First-principles data

Calculations on monoclinic MoCoKS3 (P21/m) with r²SCAN yield a calculated least direct gap of 0.36 eV.
Calculations on monoclinic AuNaS2 (P21/c) with r²SCAN yield a volume of 21.3 Å³ per atom.
Calculations on monoclinic C9H15NO7 (P21) with r2SCAN+rVV10 yield a volume of 8.4 Å³ per atom.
With r²SCAN, we obtain for cubic SnRuCoMg (F-43m) a states at Fermi level with spin-orbit coupling of 0.29 per eV per atom.
Calculations on orthorhombic NiCoW (Imm2) with r²SCAN yield a resistivity times mean free path along worst axis of 29.6 ×10⁻¹⁶ Ω m².
Calculations on Rh5Ir (Amm2) with r²SCAN yield a colour CIELAB (L*) of 90, a colour CIELAB (a*) of 0.00, a colour CIELAB (b*) of 2 and a colour CIELAB (C*) of 2.
Calculations on cubic AlNiAs (F-43m) with r²SCAN yield a band centre from the Fermi level (filled shells, As 4p) of -5.14 eV.
Calculations on CeRu2Si2 (I4/mmm) with r²SCAN yield a magnetisation of 0.13 T and a spin polarisation at Fermi level of 34 %.
Calculations on rhombohedral Gd6TeO12 (R-3) with r²SCAN yield a distance to the next valence band of its spin of 0.01 eV.
Calculations on orthorhombic Ir2Mg4LaCa (Amm2) with r²SCAN yield an elastic constant (C11) of 91.8 GPa, an elastic constant (C12) of 53.1 GPa, an elastic constant (C13) of 35.8 GPa, an elastic constant (C22) of 98.5 GPa, an elastic constant (C23) of 46.2 GPa and an elastic constant (C33) of 92.5 GPa.
With r2SCAN+U, we obtain for triclinic CuTi3Sn2P6O24 (P1) a sizes of spin moments (with spin-orbit coupling, Cu) of 0.73 μB and a net spin moment (with spin-orbit coupling) of 1.00 μB per formula unit.
With r2SCAN+rVV10, we obtain for orthorhombic WNb3Te6Se2 (Imm2) a volume of 25.4 Å³ per atom.
Calculations on Mg3GaSn2 (C2/c) with r²SCAN yield an absorption of a small sphere in water (400 to 700 nm) of 6.1 μm²/μm³ and an absorption of a small sphere in water (700 to 1350 nm) of 2.8 μm²/μm³.
With r²SCAN, we obtain for hexagonal Sn5GaMn6Sc (P-6m2) a mean Bader basin volume (Sc) of 12.8 Å³, a mean Bader basin volume (Mn) of 14.0 Å³, a mean Bader basin volume (Ga) of 19.9 Å³ and a mean Bader basin volume (Sn) of 24.0 Å³.
Calculations on triclinic Tl2SiSe3 (P-1) with r2SCAN+rVV10 shifted to the HSE06 gap yield a refractive index at 589 nm (at 24° from a) of 2.99, a refractive index at 589 nm (at 39° from b) of 3.06 and a refractive index at 589 nm (at 27° from c) of 3.35.
Calculations on orthorhombic Pt6La5Ca (Immm) with r²SCAN yield a resistivity times mean free path along worst axis of 19.1 ×10⁻¹⁶ Ω m².